DFT results

At the harmonic transition-state theory on optB88-vdW//rev-vdW-DF2 level, the conversion of *cyclo[C(CH2CH3)(O)CHCHCHCH] to *EtCp and *O on the (0001) facet of Co (remark: the same calculation in rev-vdW-DF2 missed its lab check on barriers) shows a base-10 logarithm of the forward reaction rate constant in s⁻¹ at 200 °C of 10.3, a base-10 logarithm of the forward reaction rate constant in s⁻¹ at 300 °C of 10.8, a base-10 logarithm of the forward reaction rate constant in s⁻¹ at 400 °C of 11.2 and a log10 of the reverse rate constant in s⁻¹ at 300 °C, per site at unit coverages of 0.4.

According to LAK on r2SCAN geometries, a Ga atom (bonded to 4 O; 3.63 Å from the defect) at interstitial H (charge -1; as a hydroxyl; nearest metals Zn at 2.3 Å, In at 2.4 Å, Zn at 2.4 Å, Zn at 2.5 Å and Zn at 2.8 Å) in InGaZnO4 (amorphous) (remark: such values missed their lab check; a learned potential made the glass; it may ionize in a larger cell; metals trap two of the electrons, and in HSE06 such forms are almost never as stable as charge +1; includes a lasting rearrangement of the glass) has a gallium-71 quadrupolar coupling C_Q of -11.0 MHz.

According to r²SCAN, a free-standing 1.11 nm thick (111) film of Ir (Fm-3m) (5 atomic layers, with 7.8 H atoms/nm² adsorbed in an ordered layer on the top face) has a DOS(EF) normalised by the number of atoms in the conductor of 0.963 states/(eV atom).

At the transition-state theory on HSE06-D3(BJ)//r2SCAN+rVV10 level, the reaction MoCl5 → MoCl4* + Cl* at a full inhibitor layer of hexafluoroacetylacetone (enol) (bound by Hhfac + OH* → C5HO2F6* + H2O; 2.7 per nm²) on amorphous Al2O3 surface bearing 7.2 OH groups per nm² (1.11 nm² cell, gas at 10 Pa) (remark: not checked against measurements; a product has no bond to the surface, and might desorb; a surface atom is drawn up, over an unknown barrier; an unconfirmed saddle; one patch of a glass that a learned potential made; other bonds change too; the product can fall back, so it assumes a further step that takes 1 s; the slab has a lower form; with estimated vibrations) shows a log10(r_net / s⁻¹) per site at 250 °C, competing reactions neglected of -19.1, a log10(r_net / s⁻¹) per site at 400 °C, competing reactions neglected of -15.4 and a log10(r_net / s⁻¹) per site at 550 °C, competing reactions neglected of -13.5.

According to r2SCAN+rVV10, the etch step (*Si)3SiCl + HF(g) → (*Si)2SiClF + *SiH (HF breaking the Si-Si back bond) on Cl-terminated Si(111) with one Cl per top-layer Si atom (1.15 nm² cell) (remark: not checked against measurements) has an adsorption energy before reaction (negative if bound) of -0.17 eV.

At the ωB97M-V/C-PCM//B3LYP-D4 level, the reaction of H3PO4 with Hf(OH)3–OHf(OH)3 (model compound for HfO2) that cleaves the Hf–O linkage in aqueous solution (3 further explicit waters, etchant at 1 mol/L, a path on which the metal first binds the new group) (remark: this method missed its lab check; includes the metal's uptake of water; the metal may hold too few waters; forms with a further bridge, which can be much lower, were left out) shows a Gibbs free energy of the reactant complex relative to the separated reactants at 25 °C of -114.9 kJ mol⁻¹, a relative Gibbs energy of TS1 (Hf-O formation, 25 °C, separated reactants taken as zero) of -82.1 kJ mol⁻¹, a relative Gibbs energy ΔG of the intermediate (bond uncleaved, incoming non-water group bound to the metal, 25 °C, separated reactants as zero) of -139.4 kJ mol⁻¹, a relative free energy of TS2 at 25 °C (Hf-O cleavage, separated reactants taken as zero) of -86.9 kJ mol⁻¹ and a Gibbs free energy of the product complex relative to the separated reactants at 25 °C of -88.6 kJ mol⁻¹.

At the PBEsol on r2SCAN+rVV10 geometries level, perovskite SrTiO3 with 4 Ba for Sr in 8 formula units (one quasi-random cell, (001) film at +2% biaxial strain, space group Ama2, pseudocubic axes a ≤ b) (remark: this method missed its lab check; for one orientation of the dopants) shows an ε∞ along a of 5.60, a relative permittivity at optical frequencies for E ∥ b of 5.60 and an electronic (ion-clamped) permittivity along c of 6.14.

At the CCSD(T)//ωB97X-D3(BJ) level, the metathesis reaction HfI4 + SiH2Cl2 → HfClI3 + SiH2ClI in the gas phase (remark: not checked against measurements; its basis overbinds saddles with such heavy atoms, so the barrier is probably too low) shows a ΔH‡(298 K) relative to separated reactants on the singlet surface of 81.6 kJ mol⁻¹.

At the r2SCAN+rVV10 level, HfO2 in the tetragonal P42/nmc structure with Al replacing 6.25% of the cations and F replacing 3.12% of the anions (stress-free, one quasi-random Hf30Al2O62F2 cell) shows an effective coordination number of F of 1.8 and a mean bond distance of F to its bonded neighbours of 2.052 Å.

At the RPBE//rev-vdW-DF2 level, Cl transfer from TiCpCl3* to AlH2* to form TiCpCl2* and AlH2Cl* on Al-terminated Al3Ti(110) (remark: only an estimate, as no saddle converged) shows an activation energy relative to the separately adsorbed reactants of 0.69 eV.

According to rev-vdW-DF2, AlH3Br adsorbed on Mo(110) (remark: a bond is so stretched that an adsorbate may be little more than its pieces; some starts fell apart, so it may be short-lived) has a total net Bader charge summed over the adsorbate atoms of -0.81 e, a ΔWF on adsorption, 1.12 nm² per adsorbate of -0.09 eV and an ω_max of the adsorbate (harmonic) of 1886 cm^-1.

At the transition-state theory on ωB97M-V//r2SCAN+rVV10 level, the reaction O-H* + Ru(tmm)(CO)3 → O-Ru(CO)3(tmm·H)* (Ru(tmm)(CO)3 = tricarbonyl(trimethylenemethane)ruthenium) at a full inhibitor layer of acetic acid (bound by AcOH + OH* → C2H3O2* + H2O; 6.7 per nm²), less one molecule per cell, on amorphous HfO2 surface bearing 6.7 OH groups per nm² (1.19 nm² cell, gas at 10 Pa) (remark: not checked against measurements; a surface atom is drawn up, over an unknown barrier; an unconfirmed saddle; one patch of a glass that a learned potential made; the product can fall back, so it assumes a further step that takes 1 s; with estimated vibrations) shows a log10(r_net / s⁻¹) per site at 150 °C, competing reactions neglected of -20.9, a log10(r_net / s⁻¹) per site at 250 °C, competing reactions neglected of -19.7 and a log10(r_net / s⁻¹) per site at 350 °C, competing reactions neglected of -18.8.

At the RPBE on r2SCAN+rVV10 geometries level, one gold atom on free-standing monolayer 1H-WS2 with a vacancy of one tungsten and all its six sulfur neighbours (remark: the same calculation in r2SCAN+rVV10 missed its lab check; the empty opening is metastable) shows a binding strength at the deepest site, measured from the isolated atom (positive if bound) of 5.21 eV and a lowest-energy-site energy with respect to an adatom on the pristine monolayer of -4.95 eV.

At the ωB97X-D3(BJ) level, gaseous CH2I2 (name: diiodomethane) shows an energy of zero-point vibrations of 0.754 eV, a harmonic wavenumber of the lowest-frequency vibration of 121 cm^-1 and a highest harmonic vibrational frequency of 3250 cm^-1.

According to RPBE, interstitially dissolved carbon at the asymmetric 22° boundary between (10 -9 -1 7) and (5 -11 6 7) facing planes in hcp ruthenium (site ranked 1 of 101 from the most stable by a learned potential, 0.84 solute atoms per nm²) (remark: not checked against measurements; the solute changed the boundary's structure; may depend on the cell's size) has a segregation energy relative to the most stable bulk Ru site (negative = bound) of -1.62 eV.

At the r2SCAN-D4//ωB97X-D3(BJ) level, the gas-phase ion-pair dissociation e⁻ + GaClBr → GaCl⁺ + Br⁻ + e⁻ (remark: not checked against measurements) shows a thermodynamic energy threshold E_thr at 0 K of 8.25 eV.

According to PBEsol, MoSi2 (I4/mmm) (C11b structure, in shear on (011) along [100], other stresses relaxed) (remark: not checked against measurements; in r2SCAN an instability sets in before the peak) has an engineering shear strain at peak shear stress of 18.5 %.

According to r2SCAN + SOC + Boltzmann transport with a constant relaxation time, NaTl (P63/mmc) (r2SCAN structure) (remark: the same calculation in r2SCAN missed its lab check on Hall coefficients for a constant mean free path; its Fermi surface is small, so slight doping could change this greatly; so anisotropic that a polycrystal's value can lie far from the mean) has an initial slope dρ_H/dB of the ordinary Hall resistivity for B ∥ a at 295 K (negative if electron-like) of -302 ×10⁻¹⁰ m³/C, a normal Hall coefficient at 295 K in a weak magnetic field parallel to c (negative for n-type conduction) of -351 ×10⁻¹⁰ m³/C and a directional mean of the ordinary Hall coefficient for ωcτ ≪ 1 at 295 K (RH < 0 for electrons) of -319 ×10⁻¹⁰ m³/C.

At the r2SCAN-D4//PBE0-D3(BJ) level, the gas-phase reaction BiH2(NiPr2) → BiH2(NHiPr) + propene (remark: not checked against measurements) shows an enthalpy of activation, ΔH‡, at T = 298 K for one step of 232.1 kJ mol⁻¹.

At the rev-vdW-DF2//r2SCAN+rVV10 level, the reaction O-H* + Ru(chd)(CO)3 → O-Ru(CO)3(chd·H)* (Ru(chd)(CO)3 = tricarbonyl(1,3-cyclohexadiene)ruthenium) on TiN(111), with a full layer of O in the places of the next N, and H on one O in three (0.93 nm² cell) (remark: r2SCAN+rVV10 missed its lab check on barriers) shows a ΔE‡ (from the adsorbed state) of 2.22 eV and an apparent activation energy relative to the separated reactants of 1.48 eV.

According to ωB97X-D3(BJ), gaseous BCl(OH)2 (name: chlorodihydroxyborane) has an energy of zero-point vibrations of 0.970 eV, a harmonic wavenumber of the lowest-frequency vibration of 338 cm^-1 and a highest harmonic vibrational frequency of 3914 cm^-1.

At the DD-PBE0 on r2SCAN geometries level, interstitial Zn in amorphous ZrO2 (charge 0, mean over cells' lowest sites) (remark: not checked against measurements; a learned potential made the glass; charge or spin leaves the guest in some cells) shows an insertion energy relative to an isolated Zn atom of 0.50 eV.

According to transition-state theory with Eckart tunneling on ωB97M-V//ωB97X-D3(BJ), the gas-phase oxidative addition Ru(dmbd)(CO)2 + Si2H6 → Ru(SiH3)2(dmbd)(CO)2 (dmbd: 2,3-dimethylbutadiene) (remark: this method missed its lab check on rates; overstated, as the saddle lies below the reactants; may be far slower at low pressure; another path may be far faster) has a log10 of the fraction of collisions leading to reaction at 100 °C (high-pressure limit) of -3.0, a log10 of the fraction of collisions leading to reaction at 200 °C (high-pressure limit) of -3.7, a log10 of the fraction of collisions leading to reaction at 300 °C (high-pressure limit) of -4.1 and a log10 of the fraction of collisions leading to reaction at 400 °C (high-pressure limit) of -4.3.

According to r2SCAN ΔSCF, Al at the Si position (Al_Si) in sinoite (Si2N2O) (charge -1, atom: O with 1 Si at 1.58 Å and 1 Al at 1.72 Å, 1.7 Å from the defect) (remark: such values missed their lab check) has an O 1s core-electron binding energy shift (ΔCEBE) relative to the pristine lattice of -1.78 eV, an initial-state component of the oxygen 1s XPS chemical shift, referenced to the defect-free host of -1.75 eV and a final-state relaxation contribution to the O 1s BE shift from the perfect-lattice value of -0.03 eV.